[r²SCAN] IrCoPtAl (space group P4mm), (110) surface, 5.9 Å film: work function = 4.87 eV
[GAM] Ni2AgCu5 (space group Pmm2), (110) surface, 4.2 Å film: work function = 4.64 eV
[GGA-PBEsol] Ru2RhAl3 (space group P-3m1), (10-10) surface, 7.3 Å film: work function = 4.51 eV
[AM05] Y3RhPd2InSn2 (space group Amm2), (110) surface, 3.6 Å film: work function = 2.75 eV
[r²SCAN] Ge2C (space group I4_1/amd), (110) surface, 11.0 Å film: work function = 5.18 eV
[HSEsol+SOC] Sc2PBi (space group P6_3/mmc), (11-20) surface, 7.6 Å film (remark: doubtful: this k-mesh is coarse for a metal): work function = 4.06 eV
[r²SCAN] Ti10Sn7 (space group P-31m), (10-10) surface, 14.1 Å film: work function = 4.50 eV
[r2SCAN+SOC] TaNb2VC2 (space group P3m1), (11-20) surface, 7.7 Å film: work function = 3.43 eV
[HSE] Zr6RuIn (space group R-3), (10-10) surface, 11.7 Å film: work function = 3.59 eV
[r²SCAN] Bi3Sb2Te2 (space group C2/m), (100) surface, 21.6 Å film: work function = 3.79 eV
[HSE] LaScNi2Ga2 (space group P-3m1), (10-10) surface, 14.7 Å film (remark: doubtful: the cells may differ in a second way, such as a distortion that only some of them made, so their differences needn't come from the stated change): work function = 3.50 eV
[r²SCAN] LaPtAuAl5 (space group Imm2), (010) surface, 10.9 Å film: work function = 4.08 eV
[GGA-PBEsol] Ti5TaCo6 (space group Cmmm), (010) surface, 6.3 Å film: work function = 4.22 eV
[HSE] RuPtP, (110) slab, about 8 Å thick, with Ir for the outermost Pt: work function = 4.95 eV
[r²SCAN] Ba2ScO4 (space group I4/mmm), (100) surface, 10.3 Å film: work function = 4.57 eV
[MS-B86bl] La2ScAg (space group P4mm), (110) surface, 20.1 Å film: work function = 2.79 eV
[GGA-PBEsol] Ru2RhCoAl4 (space group R3m), (11-20) surface, 6.2 Å film: work function = 4.79 eV
[GGA-PBEsol] TiRu3Al2, (010) slab, about 13 Å thick ({110} on the underlying cubic axes): work function = 4.76 eV
[GGA-PBEsol] Ni2SnSb (space group Pmmn), (100) surface, 11.9 Å film: work function = 4.65 eV
[r²SCAN] Au3In5Sb (space group Imm2), (010) surface, 20.9 Å film: work function = 4.22 eV
[r²SCAN] Mn2ZrGe2 (space group I4/mmm), (100) surface, 7.5 Å film: work function = 4.45 eV
[r²SCAN] Nb6Ni7 (space group R-3m), (10-11) surface, 12.4 Å film: work function = 4.15 eV
[GGA-PBEsol] Pd2Au4In3, (001) slab, about 8 Å thick (on the ordered crystal's own axes), with Ag for the outermost In: work function = 4.79 eV
[r²SCAN] BaSr4Ca (space group P4/mmm), (110) surface, 6.7 Å film (remark: doubtful: the cells may differ in a second way, such as a distortion that only some of them made, so their differences needn't come from the stated change): work function = 2.51 eV
[r²SCAN] Hf2PtAu (space group P2_1/m), (100) surface, 10.2 Å film: work function = 3.89 eV
[LDA] Mn3P (space group Cmcm), (001) surface, 8.6 Å film (remark: not the ground state; doubtful): work function = 4.25 eV
[r²SCAN] Y2HfGa2 (space group P4/mbm), (100) surface, 7.3 Å film: work function = 2.97 eV
[LDA] BiSeBr, Sb substitutional on Se (Sb_{Se}) in a sheet, 1 in 12 (remark: doubtful): work function = 5.97 eV
[r²SCAN] Au3O4 (space group P2_1/c), (001) surface, 8.1 Å film: work function = 6.92 eV
[HSE] Mg2RhAu (space group P4/mmm), (110) surface, 13.7 Å film: work function = 4.36 eV
[HSE12] YbIr, (110) film, about 12 Å thick, with Ag for the outermost Ir: work function = 3.28 eV
[WC] La3Y2Au3, (001) film, about 11 Å thick (on the ordered crystal's own axes): work function = 2.02 eV